DFT results

Within TASK on r²SCAN geometries, cubic BN (F-43m) containing 1.3×10²¹ cm⁻³ substitutional Si on B sites (1.56% site fraction) (periodically repeated neutral dopants, lattice constants fixed at the undoped r2SCAN values, no SOC) (remark: the same calculation in HSE06 missed its lab check) is found to have an optical effective mass of the undoped host in the rigid-band approximation at the same electron concentration of 0.397 m_e and a bare plasma frequency ω_p of the pristine host under rigid-band n-type doping to the same carrier density of 2.15 eV.